Crystal, Case, Method, Result
the third transition state in the aqueous cleavage of the Si-N bond of Si(NHSiH3)F2-NHSiH3 (a cluster model of silicon nitride) by water, "3 further explicit waters, in pure water, associative path; at this point: H transfer", B3LYP-D4/C-PCM, Si-N distance (bond to the leaving group) 1.804 Å; magnitude of the imaginary frequency 630 cm-1
second transition state in the aqueous cleavage of the Si-N bond of Si(NH2)(OH)2-N(SiH3)2 (a cluster model of silicon nitride) by water, "3 further explicit waters, in pure water, associative path; at this point: H transfer", B3LYP-D4/C-PCM, Si-N distance (bond to the leaving group) 1.961 Å; magnitude of the imaginary frequency 581 cm-1
first intermediate formed when aqueous H3PO4 cleaves the Si-N bond of the silicon nitride model cluster Si(NH2)(OH)2-N(SiH3)2, "3 further explicit waters, etchant at 1 mol/L, associative path; at this point: adduct", B3LYP-D4/C-PCM, Si-N distance (bond to the leaving group) 1.749 Å
second intermediate in the aqueous cleavage of the Si-N bond of Si(NH2)3-NHSiH3 (a cluster model of silicon nitride) by F⁻ with NH4⁺, "3 further explicit waters, etchant at 1 mol/L, its parts already together, associative path; at this point: adduct", B3LYP-D4/C-PCM, Si-N distance (bond to the leaving group) 2.041 Å; Si-F distance (new bond) 1.718 Å; angle between the new bond and the bond to the leaving group 179 degrees
TS2 of Si-N scission by NH3(aq) (silicon nitride modeled as the cluster Si(NH2)2(OH)-NHSiH3), "3 further explicit waters, etchant at 1 mol/L, associative path; at this point: H transfer", B3LYP-D4/C-PCM, Si-N distance (bond to the leaving group) 1.927 Å; magnitude of the imaginary frequency 834 cm-1
fifth transition state in the aqueous cleavage of the Si-N bond of Si(NH2)2F-NHSiH3 (a cluster model of silicon nitride) by H3PO4, "2 further explicit waters, etchant at 1 mol/L, associative path; at this point: H transfer", B3LYP-D4/C-PCM, Si-N distance (bond to the leaving group) 1.868 Å; magnitude of the imaginary frequency 526 cm-1
first transition state in the aqueous cleavage of the Si-N bond of Si(NH2)3-NHSi(NH2)3 (a cluster model of silicon nitride) by F⁻, "3 further explicit waters, etchant at 1 mol/L, associative path; at this point: Si-F forms", B3LYP-D4/C-PCM, Si-N distance (bond to the leaving group) 1.738 Å; magnitude of the imaginary frequency 149 cm-1; Si-F distance (forming bond) 2.267 Å; angle between the forming bond and the bond to the leaving group 81 degrees
fourth transition state in the aqueous cleavage of the Si-N bond of Si(NH2)3-NHSi(NH2)3 (a cluster model of silicon nitride) by OH⁻, "3 further explicit waters, etchant at 1 mol/L, associative path; at this point: Si-N breaks and 2 H transfers", B3LYP-D4/C-PCM, Si-N distance (bond to the leaving group) 2.125 Å; magnitude of the imaginary frequency 895 cm-1
"intermediate 2 of the Si(NH2)2F-NHSiH3 + HF reaction (Si–N cleavage, aqueous, silicon nitride cluster model)", "6 further explicit waters, etchant at 1 mol/L, associative path; at this point: adduct", B3LYP-D4/C-PCM, Si-N distance (bond to the leaving group) 1.785 Å; Si-O distance (new bond) 1.936 Å; angle between the new bond and the bond to the leaving group 172 degrees
"TS3 of the aqueous Si(OH)3-NH2 + H2O reaction assisted by NH3 (Si–N cleavage, cluster model of SiN_x)", "3 further explicit waters, etchant at 1 mol/L, associative path; at this point: Si-N breaks", B3LYP-D4/C-PCM, Si-N distance (bond to the leaving group) 2.545 Å; magnitude of the imaginary frequency 125 cm-1
second intermediate minimum on the reaction profile for Si–N scission by HF2⁻ in the water-solvated silicon nitride model cluster Si(NH2)3-NHSi(OH)3, "3 further explicit waters, etchant at 1 mol/L, associative path; at this point: adduct", B3LYP-D4/C-PCM, Si-N distance (bond to the leaving group) 1.863 Å; Si-F distance (new bond) 1.703 Å; angle between the new bond and the bond to the leaving group 89 degrees
the product complex of the gas-phase ligand exchange Ru(Me-amd)2(CO)2 + SiH2Cl2 → Ru(Me-amd)Cl(CO)2 + SiH2ClN(C(CH3)(NCH3))(CH3), "singlet; Me-amd: N,N'-dimethylacetamidinate", ωB97X-D3(BJ), Si-N distance (bond that the reaction forms) 1.77 Å; Si-N Mayer bond order (bond that the reaction forms) 0.97
second intermediate in the aqueous cleavage of the Si-N bond of SiF3-N(SiH3)2 (a cluster model of silicon nitride) by two HF, "3 further explicit waters, etchant at 1 mol/L, its parts already together, associative path; at this point: adduct", B3LYP-D4/C-PCM, Si-N distance (bond to the leaving group) 1.953 Å
second intermediate in the aqueous cleavage of the Si-N bond of Si(NH2)2F-NHSiH3 (a cluster model of silicon nitride) by water, "3 further explicit waters, in pure water, associative path; at this point: adduct", B3LYP-D4/C-PCM, Si-N distance (bond to the leaving group) 1.734 Å; Si-O distance (new bond) 1.689 Å; angle between the new bond and the bond to the leaving group 119 degrees
the second intermediate in the aqueous cleavage of the Si-N bond of Si(NH2)2F-NH2 (a cluster model of silicon nitride) by water (helped by H3PO4), "3 further explicit waters, etchant at 1 mol/L, associative path; at this point: adduct", B3LYP-D4/C-PCM, Si-N distance (bond to the leaving group) 1.696 Å; Si-O distance (new bond) 1.895 Å; angle between the new bond and the bond to the leaving group 89 degrees
third transition state in the aqueous cleavage of the Si-N bond of Si(OH)3-NH2 (a cluster model of silicon nitride) by water (helped by NH4⁺), "3 further explicit waters, etchant at 1 mol/L, associative path; at this point: Si-N breaks", B3LYP-D4/C-PCM, Si-N distance (bond to the leaving group) 2.409 Å; magnitude of the imaginary frequency 180 cm-1
gas-phase reaction SiH2Cl2 + N2H4 → SiH2ClNHNH2 + HCl, -, ωB97X-D3(BJ), Si-N distance (new bond in the first product) 1.70 Å; Si-N Mayer bond order (new bond in the first product) 1.28; Hirshfeld charge on the Si in the first product 0.37 e; H-Cl distance (new bond in the second product) 1.28 Å; H-Cl Mayer bond order (new bond in the second product) 0.99
gas-phase reaction Si(CH3)2(N(CH3)2)2 + cyclo[NHSiH2NHSiH2] → Si(CH3)2(N(CH3)2)(NHSiH2NHSiH2N(CH3)2), second reactant: a molecular model of a silazane ring of two Si; surface modeled: silicon nitride, ωB97X-D3(BJ), Si-N distance (reacting bond in the first reactant) 1.73 Å; Si-N Mayer bond order (reacting bond in the first reactant) 1.09; Hirshfeld charge on the Si in the first reactant 0.43 e
the gas-phase ligand exchange Si(CH3)3(N(CH3)2) + BH3 → SiH(CH3)3 + BH2N(CH3)2, -, ωB97X-D3(BJ), Si-N distance (reacting bond in the first reactant) 1.74 Å; Si-N Mayer bond order (reacting bond in the first reactant) 1.07; Hirshfeld charge on the Si in the first reactant 0.41 e; B-H distance (reacting bond in the second reactant) 1.20 Å; B-H Mayer bond order (reacting bond in the second reactant) 0.98; Hirshfeld charge on the B in the second reactant 0.18 e
second intermediate in the aqueous cleavage of the Si-N bond of Si(OSiH3)3-NHSiH3 (a cluster model of silicon oxynitride) by OH⁻, "3 further explicit waters, etchant at 1 mol/L, associative path; at this point: adduct", B3LYP-D4/C-PCM, Si-N distance (bond to the leaving group) 2.022 Å
second transition state for cleavage of the Si-N bond in the silicon nitride cluster model Si(OH)3-NH2 by aqueous H2PO4⁻, "3 further explicit waters, etchant at 1 mol/L, associative path; at this point: Si-N breaks", B3LYP-D4/C-PCM, Si-N distance (bond to the leaving group) 2.647 Å; magnitude of the imaginary frequency 106 cm-1
fifth transition state in the aqueous cleavage of the Si-N bond of Si(NH2)F2-N(SiH3)2 (a cluster model of silicon nitride) by HF2⁻, "3 further explicit waters, etchant at 1 mol/L, associative path; at this point: 2 H transfers", B3LYP-D4/C-PCM, Si-N distance (bond to the leaving group) 1.899 Å; magnitude of the imaginary frequency 982 cm-1
second activated complex formed as water breaks the Si–N bond of Si(NH2)3-NH2 (a cluster mimicking silicon nitride) with the help of NH3 in an aqueous medium, "3 further explicit waters, etchant at 1 mol/L, associative path; at this point: H transfer", B3LYP-D4/C-PCM, Si-N distance (bond to the leaving group) 1.864 Å; magnitude of the imaginary frequency 1071 cm-1
first transition state for cleavage of the Si-N bond in the silicon nitride cluster model Si(NHSiH3)3-NH2 by aqueous HF2⁻, "3 further explicit waters, etchant at 1 mol/L, associative path; at this point: Si-F forms", B3LYP-D4/C-PCM, Si-N distance (bond to the leaving group) 1.840 Å; magnitude of the imaginary frequency 72 cm-1; Si-F distance (forming bond) 2.403 Å; angle between the forming bond and the bond to the leaving group 76 degrees